{"compound": "CeOs4B4", "space_group": "P42/n", "method": "PBE", "magnetization M [μB/atom]": 0.0}
{"compound": "Mg₃LuTlS₅", "space_group": "R3m, #160", "method": "r²SCAN+rVV10", "calculated band-gap energy [eV]": 2.3}
{"compound": "MnSr₃O₄", "space_group": "Fmmm, #69", "method": "r²SCAN+U", "calculated direct band gap [eV]": 2.39}
{"compound": "GaLiRb₂F₆", "space_group": "Fm3̄m, #225", "method": "PBEsol", "formation energy [eV per atom]": -2.8}
{"compound": "Li15Lu16AuO32", "space_group": "P1", "method": "HSE06", "calculated band-gap energy [eV]": 4.4}
{"compound": "Na₃SbS₄", "space_group": "I4̄2m, #121", "method": "r2SCAN", "magnetization M [μB/atom]": 0.0}
{"compound": "WNiRbCl₆", "space_group": "Pmma, #51", "method": "r²SCAN+U+rVV10", "largest local moment [Bohr magnetons]": 1.80, "μ_0M [T]": 0.00, "min(E_non-FM) − E_FM [meV per magnetic atom]": -177}
{"compound": "SrOs2Ge2", "space_group": "I4/mmm", "method": "r2SCAN", "formation energy [eV per atom]": -0.3}
{"compound": "AlCo₃Ti₂", "space_group": "P6₃/mmc, #194", "method": "r2SCAN", "largest local moment [Bohr magnetons]": 1.06, "μ_0M [T]": 0.24, "magnitude of the spin polarization at the Fermi level [%]": 40, "min(E_non-FM) − E_FM [meV per magnetic atom]": 9}
{"compound": "V₂MnRb₂O₇", "space_group": "P4₂/mnm, #136", "method": "r²SCAN+U", "largest local moment [Bohr magnetons]": 4.03, "μ_0M [T]": 0.00, "min(E_non-FM) − E_FM [meV per magnetic atom]": -1}
{"compound": "Fe₂BrF₅", "space_group": "Cmmm, #65", "method": "r²SCAN+rVV10", "theoretical density [g cm⁻³]": 3.33, "energy above the convex hull of competing phases [meV/atom]": 39, "atomisation energy per atom [eV per atom]": 4.25}
{"compound": "CdSrSb₂", "space_group": "Imm2, #44", "method": "r²SCAN+rVV10", "volume per atom [Å³/atom]": 29}
{"compound": "Sn₂AlRbTe₆", "space_group": "P1, #1", "method": "r²SCAN+rVV10", "volume per atom [Å³/atom]": 38}
{"compound": "V₇Ti₂C₆", "space_group": "R3̄, #148", "method": "a learned potential, which relaxed it where DFT didn't", "volume after relaxation with a machine-learning potential only [Å³/atom]": 10.52, "MLIP formation energy of the MLIP-relaxed structure [eV per atom]": -0.554, "energy relative to competing phases after MLIP-only relaxation [meV/atom]": 68}
{"compound": "Fe₉Ti₇Si₂", "space_group": "R3̄m, #166", "system": "transition: Curie", "method": "PBE force theorem, Monte Carlo", "Curie temperature from the magnetic force theorem [K]": 708}
{"compound": "double perovskite ScLiK₂F₆", "method": "r²SCAN0", "magnetization M [μB/atom]": 0.0}